DFT results

When PtPd2 (space group I4/mmm) (+2% uniaxial strain along [100]) is calculated with SevenNet-0 (machine-learned potential), the strain-induced change in total energy is 2.497 meV per atom and the longitudinal stress in uniaxial tension (+) or compression (−) is 2.398 GPa.
When silver bismuthate (space group #148) (-0.8% (0001) biaxial strain) is calculated with PBEsol, the strain-induced change in total energy is 0.983 meV per atom and the avg. in-plane stress (+ = tension) is -1.349 GPa.
We ran PBE on rhombohedral antimony (-2% (0001) biaxial strain) and found that its strain-induced change in total energy is 6.677 meV per atom and its avg. in-plane stress (+ = tension) is -1.575 GPa.
When ordered Hg0.5Cd0.5Se (space group #156) (shear strain of +3% between the [1-100] and [0001] directions) is calculated with PET-OMAD-S+D3(BJ) (machine-learned potential), the strain-induced change in total energy is 0.804 meV per atom and the shearing stress (τ) is 0.317 GPa.
We ran EAM (force field) on TaCo3 (space group #166) (+1.5% strain applied along the [0001] axis) and found that its strain-induced change in total energy is 2.156 meV per atom and its longitudinal stress in uniaxial tension (+) or compression (−) is 3.793 GPa.
When Zr3Mn8Si (space group #156) (+1.2% strain applied along the [0001] axis) is calculated with CHGNet 0.3.0 (machine-learned potential), the strain-induced change in total energy is 0.747 meV per atom and the longitudinal stress in uniaxial tension (+) or compression (−) is 1.397 GPa.
We ran rev-vdW-DF2 on KNbO3 (space group Pm-3m) (-1.6% uniaxial strain along [111]) and found that its strain-induced change in total energy is 2.529 meV per atom and its longitudinal stress in uniaxial tension (+) or compression (−) is -3.886 GPa.
When Cu2CN2 (space group I4/mmm) (-2.25% biaxial strain in the (100) plane, other dimensions held) is calculated with vdW-DF-cx, the strain-induced change in total energy is 10.69 meV per atom and the avg. in-plane stress (+ = tension) is -6.642 GPa.
We ran PBE on ordered Si0.5Sn0.5 (space group #166) (+2% (11-20) biaxial strain) and found that its strain-induced change in total energy is 8.157 meV per atom and its avg. in-plane stress (+ = tension) is 2.233 GPa.
We ran PBEsol on SrC2N2S2 (space group #15) (-1.6% strain applied along the [010] axis) and found that its strain-induced change in total energy is 0.483 meV per atom and its longitudinal stress in uniaxial tension (+) or compression (−) is -0.474 GPa.
We ran PET-MAD-S 1.6+D3(BJ) (machine-learned potential) on Bi2Sb2S3Te3 (space group Cm) (+1.5% uniaxial strain along [010]) and found that its strain-induced change in total energy is 1.104 meV per atom and its longitudinal stress in uniaxial tension (+) or compression (−) is 0.791 GPa.
We ran PBE on Ca3PbF8 (space group #65) (ε_biax = +3% in the (001) plane, all other strains zero) and found that its strain-induced change in total energy is 11.75 meV per atom and its avg. in-plane stress (+ = tension) is 4.327 GPa.
We ran Stillinger-Weber (force field) on Cd2Zn3S3Se2 (space group #160) (+1.5% strain applied along the [0001] axis) and found that its strain-induced change in total energy is 1.686 meV per atom and its longitudinal stress in uniaxial tension (+) or compression (−) is 1.571 GPa.
When BaSrTi2O6 (space group R3m) (+1.5% biaxial strain in the (0001) plane, other dimensions held) is calculated with PBEsol, the strain-induced change in total energy is 5.764 meV per atom and the avg. in-plane stress (+ = tension) is 5.096 GPa.
We ran SevenNet-0 (machine-learned potential) on Zn2SnGeO6 (space group #146) (-0.8% (10-10) biaxial strain) and found that its strain-induced change in total energy is 1.233 meV per atom and its avg. in-plane stress (+ = tension) is -2.303 GPa.
When zinc-blende Si0.5Ge0.5 (-0.5% (001) biaxial strain) is calculated with MACE-MPA-0 (machine-learned potential), the strain-induced change in total energy is 0.400 meV per atom and the avg. in-plane stress (+ = tension) is -0.594 GPa.